When a CaO2(010) slab (space group Pna21) (7.2 Å film) is calculated with hybrid DFT (HSE06), the electron affinity is 1.20 eV.
When a neutral vacancy on the hafnium sublattice (VHf) in HfTaS2Te2 (space group P3m1) (24-atom cell, from the pure elements) is calculated with r2SCAN+D3(BJ)-ATM, the formation energy is 4.57 eV.
We ran DFT (PBEsol) on the (100) surface of TaVSi (space group P4/nmm) (12.3 Å film) and found that its surface energy is 3.04 J/m2.
When a (11-20) film of MgHgI2 (about 8 Å thick (on the ordered crystal's own axes), with Br for the outermost I) is calculated with HSE06+D3(BJ), the calculated band gap is 2.58 eV.
When Co2Pt3 (space group I4/mmm) is calculated with hybrid DFT (HSE06) (remark: doubtful: it includes the strain energy of another functional's geometry), the formation energy is -0.40 eV/atom.
When a Nb5Al3(101) slab (space group I4/mcm) (4.5 Å film) is calculated with DFT (r2SCAN), the density of states within about 0.2 eV of the Fermi level is 0.664 states/eV per atom.
We ran HISS on a Sr2OPo(001) slab (space group P4/nmm) (9.5 Å film) and found that its calculated band gap is 3.15 eV.
When a neutral Mo vacancy in Mo2Ru4CuAl (space group R-3m) (32-atom cell) is calculated with hybrid DFT (HSE06), the density of states within about 0.4 eV of the Fermi level is 0.370 states/eV per atom.